{"formula": "CsRbSr2Cl6", "sg": "Cmmm", "xc": "PET-OMat-S+D3(BJ) (machine-learned potential)", "remark": "doubtful: the cell and its end members may not have kept one structure", "E_mix (ref. CsSrCl3 and RbSrCl3, both P4/mbm) [meV per atom]": 1.488}